Computed values

formula, space group, system, theory, remark, result
the reaction HCO* → CH* + O* on Ir(211), -, -, harmonic transition-state theory on rev-vdW-DF2, this method missed its lab check on barriers, "log10 of the rate constant of the forward reaction in s⁻¹ at 200 °C 1.8; log10 of the rate constant of the forward reaction in s⁻¹ at 300 °C 3.6; log10 of the rate constant of the forward reaction in s⁻¹ at 400 °C 4.9; log10 of the site-normalized backward rate constant in s⁻¹ at unit coverages, 300 °C 0.2"
dissociation of adsorbed AlCl3 into adsorbed AlCl2 and Cl on Mo(111), -, -, harmonic transition-state theory on optB88-vdW//rev-vdW-DF2, the same calculation in rev-vdW-DF2 missed its lab check on barriers; it probably has a faster way to split, "log10 of the rate constant of the forward reaction in s⁻¹ at 200 °C 9.2; log10 of the rate constant of the forward reaction in s⁻¹ at 300 °C 9.8; log10 of the rate constant of the forward reaction in s⁻¹ at 400 °C 10.2; log10 of the site-normalized backward rate constant in s⁻¹ at unit coverages, 300 °C 7.5; log10 of the reactive sticking coefficient at 300 °C 0.0"
Ru(0001)/RuAl(110) contact with hcp Ru below and CsCl-type RuAl above, -, "from bottom to top, 10:5 cell coincidence, strain no more than 2.5%, close-packed rows aligned", r2SCAN, an idealized interface, vertical spacing between the top Ru plane and the bottom RuAl plane 2.23 Å; nearest-neighbour Ru–Al distance from the lower Ru to the upper RuAl 2.62 Å; shortest Ru-Ru distance (between the lower Ru and the upper RuAl) 2.55 Å
TiC, Fm-3m, "random substitution of carbon by nitrogen, C-site fraction 6%, overall site fraction 2.9/100", PBEsol, -, "g(EF), electronic density of states per atom at the Fermi level 0.17 states/(eV atom)"
reaction Mo((CH3)3CNH)(NH)* + H* → Mo(NH)* + (CH3)3CNH2* on Mo/N-terminated β-Mo2N(001), -, -, harmonic transition-state theory on RPBE//rev-vdW-DF2, "the program warned about an electronic state; only an estimate, as no saddle converged", "log10 of the site-normalized backward rate constant in s⁻¹ at unit coverages, 300 °C 1.7"
a-SiO2 slab with 4.1 surface OH per nm², -, "reaction O-H* + MoO2Cl2 → O-MoO2Cl* + HCl at a full inhibitor layer of (diethylamino)trimethylsilane (bound by SiMe3(NEt2) + H* → SiC3H9* + C4H11N; 2.8 per nm²), surface cell area 1.45 nm², p = 10 Pa", transition-state theory on ωB97M-V//r2SCAN+rVV10, not checked against measurements; one patch of a glass that a learned potential made; the slab has a lower form; with estimated vibrations, "kB T² d ln k/dT for the reaction from the adsorbed state at 400 °C 1.07 eV; decadic logarithm of the rate coefficient in s⁻¹ for reaction out of the adsorbed state at 400 °C 3.4; log10 of the reverse rate constant in s⁻¹ at 400 °C 7.3; base-10 logarithm of the reactive sticking coefficient, 400 °C -10.2"
gaseous W(CO)4(OH2)⁻, -, "doublet, anion of: aquatetracarbonyltungsten", ωB97X-D3(BJ), -, minimum W–C distance between central atom and ligand 1.930 Å; largest W–C separation between centre and ligand 2.028 Å; distance between the central W atom and a coordinating O atom 2.433 Å; smallest ∠(C–W–C) 86 °; largest ∠C–W–C 163 °; θ_min(C–W–O) 90 °
gaseous RuF2Cl, -, name: chlorodifluororuthenium, ωB97X-D3(BJ), -, "harmonic vibrational wavenumber (mode 1 of 6, in increasing order) 135 cm⁻¹; harmonic vibrational wavenumber (mode 2 of 6, in increasing order) 144 cm⁻¹; harmonic vibrational wavenumber (mode 3 of 6, in increasing order) 200 cm⁻¹; harmonic vibrational wavenumber (mode 4 of 6, in increasing order) 423 cm⁻¹; harmonic vibrational wavenumber (mode 5 of 6, in increasing order) 662 cm⁻¹; harmonic vibrational wavenumber (mode 6 of 6, in increasing order) 697 cm⁻¹"
gaseous SeHCl, -, name: chlorohydridoselenium, ωB97M-V//ωB97X-D3(BJ), not checked against measurements, vertical IP 9.53 eV; adiabatic ionization energy 9.44 eV; vertical first electron affinity 0.29 eV; VDE of the anion 3.14 eV
Pca2₁ ZrO2 with Y on 12.5% and Mo on 6.25% of the cation sites, -, "relaxed lattice parameters and positions (zero stress), one Zr26Y4Mo2O64 SQS, no configurational averaging", r2SCAN, not checked against measurements, computed VBM–CBM gap (counting any defect levels) 2.19 eV
SiHMe3 adsorbed on bare C54-TiSi2(001), -, "adsorbed without dissociation, 0.64/nm²", r2SCAN+rVV10, "not checked against measurements; the thin slab distorts; the surface is metastable, as it has a lower form; at best metastable, as a reacted form is lower in r2SCAN+rVV10", "energy of adsorption, negative when adsorption is favorable -0.89 eV"
"Si(100)-(2×1), with one Cl on each dimer atom", -, "etch step (*Si)GeCl3 + Cl(g) → *Si• + GeCl4(g) (Cl• breaking the last Ge-Si back bond, from the Ge side; once the site has reacted with 2 Cl2; Ge in place of the reacting Si atom), 1.18 nm² cell", rev-vdW-DF2//r2SCAN+rVV10, r2SCAN+rVV10 missed its lab check on barriers; a lower path may exist; includes the strain of a crowded layer; semilocal DFT tends to lower or remove radicals' barriers, Ea from the adsorbed state 0.29 eV
V_O near the a-Al2O3/a-InGa3Zn2O8 interface, -, "0.3 Å into the amorphous InGa3Zn2O8 from interface 1, total charge 0, reaction: the O vacancy + H2 → 2 H on its cations", RPBE + transition-state theory with a kT/h prefactor, one path at one site in one model; the products have a lower arrangement; not checked against measurements, log10 of the ZPE-corrected reverse rate constant in s⁻¹ at 125 °C 6.9; log10 of the ZPE-corrected reverse rate constant in s⁻¹ at 400 °C 9.6
a-C:H with 36 at.% H (modeled as C96H54), -, "one NO molecule, bottleneck in one glass model, ring made of 17 carbon atoms, centred 1.46 Å from the nearest unperturbed host atom, closest guest–host contact N–H at 1.98 Å, transition-state structure", r2SCAN+rVV10, the glass is a bond-switching model; the search can miss sites where the gas takes an electron or reacts; a lower path may be missing, "ω_harm of the guest (highest mode, fixed host) 1790 cm⁻¹; 2nd largest harmonic wavenumber of the guest species with the host immobilized 350 cm⁻¹; 3rd highest guest harmonic frequency in the frozen-host approximation 260 cm⁻¹; guest harm. vib. freq. (4th highest, glass fixed) 230 cm⁻¹; guest harm. vib. freq. (5th highest, glass fixed) 200 cm⁻¹"
clean Cu(111) surface, -, "reaction HfCp(NMe2)3 → Hf(C5H5)(NMe2)2* + NMe2* (HfCp(NMe2)3 = (cyclopentadienyl)tris(dimethylamido)hafnium) at a full inhibitor layer of diethyl sulfide (bound by Et2S → C4H9S* + ½ H2; 2.7 per nm²), less one molecule per cell,, supercell area of 1.48 nm²", optB88-vdW//r2SCAN+rVV10, "not checked against measurements; an unconfirmed saddle; the inhibitors move aside, over an unknown barrier", "energy of the transition state with respect to the separated reactants 0.49 eV; activation barrier relative to the adsorbed state 1.67 eV; ΔE‡ shift of the TS level by the inhibitor (inhibited − uninhibited, best site on each) 0.89 eV"
Cl_O defect in a-Ga-Zn-O (Ga/Zn = 2/1), -, "for EF at the conduction band minimum and ½Cl2 and ½O2 reservoirs, at the oxygen site formerly bound to gallium at 1.85 and 2.03 Å and zinc at 2.12 and 2.15 Å", HSE06, a learned potential made the glass; not checked against measurements; one site in one model, energy required to form the defect in charge state +1 2.00 eV; energy required to form the defect in charge state -1 2.77 eV
elementary step SiCl2I2* → SiClI2* + Cl* on the Ru/Si-terminated (110) surface of RuSi in the CsCl structure type, -, -, harmonic transition-state theory on r2SCAN+rVV10//rev-vdW-DF2, "the same calculation in rev-vdW-DF2 missed its lab check on barriers; the path may rise further; it probably has a faster way to split; only an estimate, as no saddle converged; further bonds break past the saddle", "log10 of the rate constant of the forward reaction in s⁻¹ at 200 °C 11.5; log10 of the rate constant of the forward reaction in s⁻¹ at 300 °C 11.6; log10 of the rate constant of the forward reaction in s⁻¹ at 400 °C 11.7; log10 of the site-normalized backward rate constant in s⁻¹ at unit coverages, 300 °C 0.5; log10 of the reactive sticking coefficient at 300 °C 0.0"
hydrogenated amorphous silicon carbide (SiC:H) with 42% H (modelled as Si40C44H60), -, one NH3 molecule, PBE0-D3(BJ) on r2SCAN+rVV10 geometries, not checked against measurements; the glass is a bond-switching model, "solution energy at the most stable site (relative to the free gas, negative if bound, median of 5 cells) -0.36 eV"
isolated neutral Cu–Ir diatomic system, -, "lowest state identified, spin-unrestricted SCF", scalar-relativistic r2SCAN, -, ⟨S²⟩ at 0.8 Å 0.00; ⟨S²⟩ at 0.9 Å 0.00; ⟨S²⟩ at 1 Å 0.00; ⟨S²⟩ at 1.1 Å 0.00; ⟨S²⟩ at 1.2 Å 0.00; ⟨S²⟩ at 1.3 Å 0.00
amorphous Al2O3 with 7.2 OH per nm², -, "reaction C2H3O2* + H2O → AcOH + OH* at a full inhibitor layer of acetic acid (bound by AcOH + OH* → C2H3O2* + H2O; 5.4 per nm²), 1.11 nm² cell, gas at 10 Pa", transition-state theory on optB88-vdW//r2SCAN+rVV10, r2SCAN+rVV10 missed its lab check on layers' densities and losses; a higher saddle may lie on the way; one patch of a glass that a learned potential made; the loss may only thin the layer; the slab has a lower form; the top comes before the co-reactant splits; with estimated vibrations, "log10(net TOF / s⁻¹) at 150 °C, without competing reactions -6.6; log10(net TOF / s⁻¹) at 250 °C, without competing reactions -4.4; log10(net TOF / s⁻¹) at 350 °C, without competing reactions -3.5; log10(net TOF / s⁻¹) at 450 °C, without competing reactions -2.9"
"thermal ALD of Ru on Ru(0001) from Ru(CH2CHCHCH2)(CO)3, then CH3CH2I, then H2", -, "doses: 10 Pa for 2 s then 100 Pa for 10 s then 100 Pa for 10 s, with 5 s purges", a mean-field microkinetic model on r2SCAN+rVV10//rev-vdW-DF2 (worse than guessing on published processes), "this model missed its lab check; the precursor already loosens a ligand as it lands; the model has no sink for the precursor's carbon, so any that stays limits growth; no sign that the precursor is stable", "ALD process window, max. temperature (50–400 °C scanned) 400 °C"
gaseous Co(O)H2, -, name: dihydridooxocobalt, ωB97M-V//ωB97X-D3(BJ), "a species has a lower, rearranged form", Co 3d character of the vertically ionized orbital 67 %; O 2p character of the vertically ionized orbital 28 %; rms radius of the hole orbital for vertical ionization 1.1 Å
amorphous InGaZnO4 generated with a cooling rate of 3 K/ps, -, "Zn atom (bonded to 4 O; 3.33 Å from the defect) at an O vacancy (charge 0; the missing O was bonded to 3 Ga; nearest metals Ga at 1.7 Å, Ga at 1.9 Å, Ga at 2.4 Å, Ga at 2.8 Å and Zn at 3.3 Å)", r2SCAN, such values missed their lab check; a learned potential made the glass, QCC C_Q for Zn-67 17.0 MHz; EFG asymmetry parameter η 0.59
BuPO3H2 adsorbed on bare α-MoO3(010), -, "adsorbed without dissociation, 0.77/nm²", rev-vdW-DF2//r2SCAN+rVV10, not checked against measurements, "energy of adsorption, negative when adsorption is favorable -0.78 eV"